Computed values

GaN (space group P6_3mc), slip by [0001] on (10-10), d = 1.84 Å between the atomic planes on either side of the cut / DFT (r2SCAN) (remark: not checked against measurements; a relaxation didn't converge; the crystal came apart on this path, so it's no barrier to slip) / unstable stacking fault energy (relaxed only along the normal) 4343 mJ/m² / fraction of the slip at the energy's maximum (relaxed only along the normal) 0.44 / greatest restoring stress (relaxed only along the normal) 36.81 GPa
a-In–Ga–Zn–O with cation ratio In:Ga:Zn = 5:1:3, O atom (bonded to 1 In, 1 Ga and 1 Zn at 1.82 to 2.03 Å), undefected host, quenched structure no. 2 / HSE06 on r²SCAN geometries (remark: such values missed their lab check; a learned potential made the glass) / quadrupole coupling C_Q of ¹⁷O 5.70 MHz
the aqueous cleavage of the Si-C bond of Si(OH)3-CH=CH2 (a cluster model of a low-k film, as made or after a plasma) by HF, 3 further explicit waters, etchant at 1 mol/L, associative path / r²SCAN-D4/SMD//B3LYP-D4 (remark: this method missed its lab check) / Gibbs energy of the reactant complex relative to the separated reactants (25 °C) 11.6 kJ/mol / Gibbs energy of the first transition state relative to the separated reactants (Si-F forms and H transfer, 25 °C) 55.1 kJ/mol / Gibbs energy of the intermediate relative to the separated reactants (adduct, 25 °C) 48.7 kJ/mol / Gibbs energy of the second transition state relative to the separated reactants (Si-C breaks and H transfer, 25 °C) 111.8 kJ/mol / Gibbs energy of the product complex relative to the separated reactants (25 °C) -99.8 kJ/mol
Si(001)-(2×1):H surface, apart from the reacting sites, reaction SiH3Cl(g) → SiH3* + Cl* (dissociative adsorption; SiH3 goes to the Ge atom and Cl to the Si atom) at the two atoms of one dimer (bare Si and bare Ge), surface cell area 2.36 nm² / r²SCAN+rVV10 / Si-Ge distance at the transition state (a bond that the reaction forms) 2.95 Å / Cl-Si distance at the transition state (a bond that the reaction forms) 2.31 Å / Si-Cl distance at the transition state (a bond that the reaction breaks) 2.26 Å / lower bound on the transition state's imaginary frequency 144 cm-1
clean Si(001)-2×1 terminated by a monolayer of Ge, reaction S (adatom) + Ge (top layer) → S (top layer) + Ge (adatom) (an adatom's exchange into the top layer), surface cell area 2.36 nm² / r²SCAN+rVV10 (remark: not checked against measurements; a spin crossing wasn't calculated; its electronic state is in doubt) / activation barrier 1.08 eV / reverse barrier 1.48 eV
aqueous [Cu(SO4)(H2O)3]⁻ ion, roughly tetrahedral, singlet, ligand bound by 1 sulfuryl O; ligand, in any protonation state: sulfate / ωB97M-V/SMD//B3LYP-D4 with no outer waters / HOMO energy -8.140 eV / LUMO energy (may be a diffuse state) 0.601 eV / continuum solvation energy -391.8 kJ/mol / dipole moment (about the center of mass) 19.30 D
Cu6 supported on trimethylsilylated α-cristobalite SiO2(101) with OSiMe3 and OH surface densities of 2.4 and 2.4 nm⁻², respectively, putative global minimum, unreacted with the surface / HSE06+D3(BJ)//r²SCAN+rVV10 (remark: the same calculation in r2SCAN+rVV10 missed its lab check; an atom lies within the surface; may include a change of the surface itself; includes the cost of raising sunken adatoms to the surface) / binding energy per atom against isolated adatoms (positive if bound) 1.51 eV
substitutional nitrogen impurity (N_O) in amorphous In-Ga-Zn-O of composition In:Ga:Zn = 4:1:1, O site, host d(O–In) = 2.14, 2.18, 2.24, 2.40 Å, EF = E_CBM, μ = ½E(N2) and ½E(O2) / HISS (remark: a learned potential made the glass; not checked against measurements, and a related check on crystals missed; one site in one model) / formation energy (charge +1) 6.03 eV / formation energy (charge -1) 4.07 eV